Calculations on a (010) slab of MoW4Ta (#11) (8.9 Å thin film) with r2SCAN+rVV10 yield a work function of 4.86 eV.
Calculations on NiCo5 (#189) with HSE06 hybrid DFT (remark: doubtful: the cells may be in different spin or electronic states, so their differences needn't come from the stated change) yield a net magnetic moment of 1.68 μB/atom.
In the lab, AlPO4 (phase not stated) shows an optical gap of 8.1 eV. With HSE06@PBE, we obtain for low-cristobalite AlPO4 a theoretical widest gap near the Fermi level of 7.495 eV and a theoretical gap between filled and empty levels of 7.495 eV.
With DFT (PBEsol), we obtain for Ti-site In (In_Ti) (site 1 of 2) in Ti2WNbO8 (#47) (sublattice concentration 1/6) a density of states within about 0.4 eV of the Fermi level of 0.491 states/eV per atom.
Calculations on Mo3Ti2Si3 (#72) with vdW-DF3-opt1 (remark: doubtful: it includes the strain energy of another functional's geometry) yield a formation energy of -0.59 eV/atom.
With r2SCAN meta-GGA, we obtain for a (001) slab of orthorhombic MnCsO4 (7.9 Å thin film) an electron affinity of 5.01 eV.
Calculations on the (100) surface of Rh2Sb (Pnma) (8.5 Å film) with DFT (PBEsol) yield a work function of 4.42 eV.
Calculations on Sn substituting for Sb in SrCaSb (I4/mmm) (1 in 10) with HSE06 hybrid DFT yield a theoretical widest gap near the Fermi level of 0.472 eV, a theoretical gap between filled and empty levels of 0.000 eV, a net spin moment of the cell of 1 μB and a largest spin moment on one atom of 0.030 μB.